crystal & symmetry & system & theory & remark & result \\
\hline
YBO$_3$ & #167 & - & PBE & - & electron effective mass 0.77 electron masses \\
Ba2ScTaO6 & P4/mmm & - & PBE & - & lattice constant a 4.139 Å; lattice constant c 8.423 Å; density 6.865 g/cm³; mean distance to the nearest neighbour 2.190 Å \\
SnSi3 & Fmm2 & - & PET-OMat-S (machine-learned potential) & - & volume 25.1 Å³ per atom \\
Na$_2$H$_2$OSe & #6 & P = 12 GPa & PBE+D3(BJ) & doubtful & electron effective mass 0.29 electron masses \\
Sn2GeSiO8 & C2/m & - & LAK & - & electron effective mass 0.27 electron masses \\
AgCuCl$_2$ & #156 & (0001)-plane biaxial strain: +3.6% & MACE-MPA-0+D3(BJ) (machine-learned potential) & - & energy relative to the unstrained cell 4.728 meV/atom; mean in-plane stress, positive in tension 0.983 GPa \\
Hf$_2$Au & #139 & +1.5% equibiaxial strain in (001), other strain components zero & PBEsol & - & density of states within about 0.2 eV of the Fermi level 0.381 states/eV per atom; mean Fermi velocity 4.640 10⁵ m/s; energy relative to the unstrained cell 8.408 meV/atom; mean in-plane stress, positive in tension 4.403 GPa \\
Cd$_3$PAs & #156 & P = 2 GPa & CHGNet 0.3.0 (machine-learned potential) & - & volume 23.5 Å³ per atom \\
TaSi5C6 & P3m1 & +3% biaxial strain in the (0001) plane & PBE & - & computed band gap 0.00 eV \\
WMoTe$_4$ & #6 & - & PBE & - & density of states within about 0.4 eV of the Fermi level 0.327 states/eV per atom \\
Cd$_2$SeTe & #115 & - & PET-MAD-S 1.6+D3(BJ) (machine-learned potential) & - & energy relative to the R3m order -5.306 meV/atom \\
HfTa$_3$C$_4$ & #12 & (100)-plane biaxial strain: +2% & r2SCAN & - & density of states within about 0.2 eV of the Fermi level 0.296 states/eV per atom; energy relative to the unstrained cell 17.63 meV/atom; mean in-plane stress, positive in tension 12.06 GPa \\